Computed values

FeGa$_{3}$(001) [P4$_{2}$/mnm]/ZnGa$_{2}$O$_{4}$(100) [Fd$\bar{3}$m] junction; r2SCAN+rVV10 with HSE06 band edges; valence-band edge of FeGa$_{3}$ above that of ZnGa$_{2}$O$_{4}$: 3.49 eV; conduction-band edge of FeGa$_{3}$ above that of ZnGa$_{2}$O$_{4}$: -0.00601 eV
P4/nmm SrTiN2(001) on Pnma BiCuS2(001); r2SCAN+rVV10 with HSE06 band edges; valence-band edge of SrTiN$_{2}$ above that of BiCuS$_{2}$: 0.892 eV; conduction-band edge of SrTiN$_{2}$ above that of BiCuS$_{2}$: 1.61 eV
R3m RbIO3(11-20) on I-42d CuInSe2(101); r2SCAN+rVV10 with HSE06 band edges; valence-band edge of RbIO$_{3}$ above that of CuInSe$_{2}$: -2.36 eV; conduction-band edge of RbIO$_{3}$ above that of CuInSe$_{2}$: 0.482 eV
CuInS$_{2}$(110) [I$\bar{4}$2d]/BiOF(001) [P4/nmm] junction; r2SCAN+rVV10 with HSE06 band edges; valence-band edge of CuInS$_{2}$ above that of BiOF: 2.67 eV; conduction-band edge of CuInS$_{2}$ above that of BiOF: -0.346 eV
InBr(010) [Cmcm]/PbTiO$_{3}$(100) [Pm$\bar{3}$m] junction; r2SCAN+rVV10 with HSE06 band edges; valence-band edge of InBr above that of PbTiO$_{3}$: 1.89 eV; conduction-band edge of InBr above that of PbTiO$_{3}$: 0.486 eV
R-3m KNdTe2(0001) on Fm-3m CaF2(111); r2SCAN+rVV10 with HSE06 band edges (remark: 4f levels left out); valence-band edge of KNdTe$_{2}$ above that of CaF$_{2}$: 7.45 eV; conduction-band edge of KNdTe$_{2}$ above that of CaF$_{2}$: -0.457 eV
Mg$_{2}$Si(111) [Fm$\bar{3}$m]/CuAlS$_{2}$(110) [I$\bar{4}$2d] junction; r2SCAN+rVV10 with HSE06 band edges; valence-band edge of Mg$_{2}$Si above that of CuAlS$_{2}$: 1.10 eV; conduction-band edge of Mg$_{2}$Si above that of CuAlS$_{2}$: -1.50 eV
Sr$_{3}$P$_{2}$O$_{8}$(0001) [R$\bar{3}$m]/Si(110) [Fd$\bar{3}$m] junction, lattice match 2; r2SCAN+rVV10 with HSE06 band edges; valence-band edge of Sr$_{3}$P$_{2}$O$_{8}$ above that of Si: -0.857 eV; conduction-band edge of Sr$_{3}$P$_{2}$O$_{8}$ above that of Si: 5.56 eV
AlF$_{3}$(0001) [R$\bar{3}$c]/MoS$_{2}$(0001) [R3m] junction; r2SCAN+rVV10 with HSE06 band edges; valence-band edge of AlF$_{3}$ above that of MoS$_{2}$: -8.76 eV; conduction-band edge of AlF$_{3}$ above that of MoS$_{2}$: 0.575 eV
CaSc$_{2}$O$_{4}$(100) [Pnma]/GaS(0001) [P6$_{3}$/mmc] junction; r2SCAN+rVV10 with HSE06 band edges; valence-band edge of CaSc$_{2}$O$_{4}$ above that of GaS: 0.619 eV; conduction-band edge of CaSc$_{2}$O$_{4}$ above that of GaS: 3.54 eV
AlSb(110) [F$\bar{4}$3m]/SrSe(100) [Fm$\bar{3}$m] junction, lattice match 2; r2SCAN+rVV10 with HSE06 band edges; valence-band edge of AlSb above that of SrSe: 1.15 eV; conduction-band edge of AlSb above that of SrSe: -0.239 eV
AlGa$_{3}$N$_{4}$(010) [Cm] [wurtzite (11-20)]/GeO$_{2}$(10$\bar{1}$0) [P3$_{1}$21] junction; r2SCAN+rVV10 with HSE06 band edges; valence-band edge of AlGa$_{3}$N$_{4}$ above that of GeO$_{2}$: 1.19 eV; conduction-band edge of AlGa$_{3}$N$_{4}$ above that of GeO$_{2}$: -0.510 eV
AlInP$_{2}$(100) [P$\bar{4}$m2] [zincblende (110)]/Ca$_{3}$AsN(100) [Pnma] junction; r2SCAN+rVV10 with HSE06 band edges; valence-band edge of AlInP$_{2}$ above that of Ca$_{3}$AsN: 0.419 eV; conduction-band edge of AlInP$_{2}$ above that of Ca$_{3}$AsN: 0.975 eV
R-3c Ga2O3(0001) on P42/nmc ZrO2(001), fit 2; r2SCAN+rVV10 with HSE06 band edges; valence-band edge of Ga$_{2}$O$_{3}$ above that of ZrO$_{2}$: 0.908 eV; conduction-band edge of Ga$_{2}$O$_{3}$ above that of ZrO$_{2}$: -0.150 eV [observed: the interface of ZrO2 with Ga2O3: valence band offset = 0.3 eV (ZrO2's edge is the higher, single crystal, ZrO2 by ALD, XPS Kraut method), conduction band offset = 1.2 eV (ZrO2's edge is the higher, single crystal, ZrO2 by ALD, XPS Kraut method)]
Pnma CaSnO3(010) on Pa-3 SrN2O6(100); r2SCAN+rVV10 with HSE06 band edges; valence-band edge of CaSnO$_{3}$ above that of SrN$_{2}$O$_{6}$: 1.47 eV; conduction-band edge of CaSnO$_{3}$ above that of SrN$_{2}$O$_{6}$: -0.103 eV
BeSe(110) [F$\bar{4}$3m]/GeO$_{2}$(110) [P4$_{2}$/mnm] junction, lattice match 2; r2SCAN+rVV10 with HSE06 band edges; valence-band edge of BeSe above that of GeO$_{2}$: 3.01 eV; conduction-band edge of BeSe above that of GeO$_{2}$: 2.59 eV